amorphous HfO2 surface bearing 6.7 OH groups per nm², tris(cyclopentadienyl)lanthanum adsorbed on a full inhibitor layer of aniline (bound by aniline + OH* → C6H6N* + H2O; 4.2 per nm²), less one molecule per cell,, 1.19 nm² periodic slab model by transition-state theory on HSE06-D3(BJ)//r²SCAN+rVV10 (remark: not checked against measurements; one patch of a glass that a learned potential made; with estimated vibrations) → Arrhenius activation energy for molecular desorption (250 °C) 1.10 eV, log10 k_des (k_des in s⁻¹) for desorption of the intact molecule at 150 °C 6.6, log10 k_des (k_des in s⁻¹) for desorption of the intact molecule at 250 °C 9.2, log10 k_des (k_des in s⁻¹) for desorption of the intact molecule at 350 °C 10.8
SiOCH model surface of methylated a-SiO2 (2.8 Si-CH3/nm², 1.4 OH/nm²), Si(NCO)4 adsorbed on a full inhibitor layer of (dimethylamino)trimethylsilane (bound by SiMe3(NMe2) + H* → SiC3H9* + C2H7N; 0.7 per nm²), 1.45 nm² periodic slab model by transition-state theory on HSE06-D3(BJ)//r²SCAN+rVV10 (remark: not checked against measurements; one patch of a glass that a learned potential made; the slab may have a lower form; with estimated vibrations) → Arrhenius activation energy for molecular desorption (250 °C) 0.74 eV, log10 k_des (k_des in s⁻¹) for desorption of the intact molecule at 150 °C 9.0, log10 k_des (k_des in s⁻¹) for desorption of the intact molecule at 250 °C 10.7, log10 k_des (k_des in s⁻¹) for desorption of the intact molecule at 350 °C 11.8
bare tungsten(110), (cyclopentadienyl)tris(dimethylamido)hafnium adsorbed on a full inhibitor layer of (dimethylamino)dimethyl(octyl)silane (bound by SiMe2(nOct)(NMe2) → SiC11H26N* + CH3*; 1.3 per nm²), 1.48 nm² periodic slab model by transition-state theory on rev-vdW-DF2//r²SCAN+rVV10 (remark: not checked against measurements; with estimated vibrations) → Arrhenius activation energy for molecular desorption (250 °C) 0.71 eV, log10 k_des (k_des in s⁻¹) for desorption of the intact molecule at 150 °C 10.6, log10 k_des (k_des in s⁻¹) for desorption of the intact molecule at 250 °C 12.2
bare ruthenium(0001), tris(acetylacetonato)rhodium adsorbed on a full inhibitor layer of aniline (bound by aniline → C6H6N* + ½ H2; 1.9 per nm²), 1.57 nm² periodic slab model by transition-state theory on r²SCAN+rVV10 (remark: not checked against measurements; with estimated vibrations) → Arrhenius activation energy for molecular desorption (250 °C) 0.91 eV, log10 of the desorption prefactor of the molecularly adsorbed species in s⁻¹ at 250 °C 18.8, log10 k_des (k_des in s⁻¹) for desorption of the intact molecule at 150 °C 7.9, log10 k_des (k_des in s⁻¹) for desorption of the intact molecule at 250 °C 10.0, log10 k_des (k_des in s⁻¹) for desorption of the intact molecule at 350 °C 11.4